{"formula": "Mn2RhN", "sg": "R-3m, #166", "xc": "r2SCAN meta-GGA", "Mn 3d orbital occupancy per atom": 5.4, "Mn 3d-band center vs. E_F (occupied states) [eV]": -3.44, "Rh 4d orbital occupancy per atom": 8.4, "Rh 4d-band center vs. E_F (occupied states) [eV]": -2.69, "N 2p orbital occupancy per atom": 4.4, "N 2p-band center vs. E_F (occupied states) [eV]": -5.54}
{"formula": "Mg2Zn3Al", "sg": "R-3m", "xc": "r2SCAN meta-GGA", "remark": "metallic, and in good metals electrons carry most of the heat", "electron thermal conductivity k_e at 300 K (WF law) [W/m-K]": 68, "Pugh ratio (K/G)": 2.48, "speed of longitudinal sound waves [km s⁻¹]": 4.93, "sound velocity v_T (shear mode) [km s⁻¹]": 2.53, "average sound velocity [km s⁻¹]": 2.83, "θ_Debye [K]": 330, "minimum lattice thermal conductivity [W/m-K]": 0.85}
{"formula": "AgInSbSe4", "sg": "Imma, #74", "xc": "HSE06 hybrid DFT", "calculated band gap with SOC [eV]": 0.00}
{"formula": "Mn5CuAl6", "sg": "Cmmm, #65", "xc": "r2SCAN meta-GGA", "stiffness coefficient c11 [GPa]": 199, "stiffness coefficient c12 [GPa]": 43.8, "stiffness coefficient c13 [GPa]": 77.4, "stiffness coefficient c22 [GPa]": 200, "stiffness coefficient c23 [GPa]": 79.7, "stiffness coefficient c33 [GPa]": 124}
{"formula": "Hf4C2BiP", "sg": "P-6m2", "xc": "r2SCAN meta-GGA", "V/N [A^3/atom]": 16.6}
{"formula": "Sc2RuZn3", "sg": "R-3m, #166", "xc": "r2SCAN meta-GGA", "reflectivity for light of wavelength 450 nm [%]": 58, "reflectivity for light of wavelength 550 nm [%]": 55, "reflectivity for light of wavelength 633 nm [%]": 53, "reflectivity for light of wavelength 650 nm [%]": 52}
{"formula": "Sc3NiGe2", "sg": "Pnma, #62", "xc": "r2SCAN meta-GGA", "electronic DOS at the Fermi energy [per eV per atom]": 0.51}
{"formula": "Mg4Rh2PtAu", "sg": "R-3m, #166", "xc": "r2SCAN meta-GGA", "bulk elastic modulus [GPa]": 125}
{"formula": "KMnOsO6", "sg": "P312, #149", "xc": "r2SCAN meta-GGA", "magnitude of the spin contribution to the manganese magnetic moment in the presence of SOC [μB]": 2.42, "magnitude of the spin contribution to the osmium magnetic moment in the presence of SOC [μB]": 0.40}
{"formula": "Cs2Pr2PaS6", "sg": "C2/m, #12", "xc": "r2SCAN+rVV10 shifted to the HSE06 gap", "refractive index n (λ → ∞)": 2.11, "electronic part of the relative permittivity (ε_el)": 4.46, "n(589 nm)": 2.28, "long-wavelength Δn": 0.173, "birefringence at 589 nm": 0.509, "absorption threshold for vertical transitions at α = 1 μm⁻¹ [eV]": 1.89}
{"formula": "ZnV2S4", "sg": "Ima2, #46", "xc": "r2SCAN meta-GGA", "net magnetization [T]": 0.37}
{"formula": "KFe(HPO3)2", "sg": "P63mc", "xc": "r2SCAN+U shifted to the HSE06 gap", "refractive index n (λ → ∞)": 1.68, "electronic part of the relative permittivity (ε_el)": 2.82, "n(589 nm)": 1.71, "long-wavelength Δn": 0.064, "birefringence at 589 nm": 0.075, "Abbe value": 27}